{"compound": "Hf2ZrTiSe8", "space_group": "C2/m", "method": "HLE17", "remark": "doubtful", "mean electron mass [electron masses]": 0.68}